CrOBr, two-dimensional structure, strained +3% along both in-plane axes | PBE+U | hole effective mass m_h* harmonically averaged over directions: 0.937 m0 | highest spin moment of any atom: 3.055 Bohr magnetons | E_strain: 19.03 meV per atom | avg. in-plane σ_2D (tension > 0): 4.377 N/m
rhombohedral MgCdTe₂ (#160) | PBEsol | hole effective mass m_h* harmonically averaged over directions: 0.259 m0
orthorhombic Pb₂ZrTiO₆ (#38) | RPBE (remark: doubtful) | hole effective mass m_h* harmonically averaged over directions: 0.601 m0
tetragonal Sr₂ScNbO₆ (#87), uniaxial strain ∥ [100]: +3% | rVV10 (remark: doubtful) | hole effective mass m_h* harmonically averaged over directions: 2.024 m0